Compound	Theory	Shortest film–substrate distance [Å]	Interfacial dipole [eV]
orthorhombic W2C(010) on top of rhombohedral B6P(10-11)	r²SCAN+rVV10	1.64	-1.03